Simulation summary

SiGe (P63/mmc) by PET-OMAD-S (machine-learned potential) → ΔE relative to Cm 258.9 meV per atom
moissanite-6H (SiC), relaxed from P63mc by GFN1-xTB (tight binding) → ΔE relative to Cm -509.9 meV per atom